{"formula": "C6H9N3O5", "sg": "P-1", "xc": "HSE", "computed band gap [eV]": 3.97}